Simulation summary

HSE06 ΔSCF on r²SCAN geometries predicts that the O atom (of those within 4 Å) whose 1s level changes most at an O vacancy holding one H (charge +1) in amorphous mixed oxide of indium, gallium and zinc in the atomic proportions 2:1:1 (remark: not checked against measurements; a learned potential made the glass; some sites include a lasting rearrangement of the glass) has an O 1s XPS BE shift variability between sites (1 SD, n = 24) of 0.39 eV.